unpassivated, adsorbate-free p(2x2) Si(100) with asymmetric surface dimers, reaction AsH3 → AsH2* + H*, surface cell area 1.18 nm² by optB88-vdW//r2SCAN+rVV10 (remark: not checked against measurements) -> reaction energy (from the separated reactants to the adsorbed products) -2.09 eV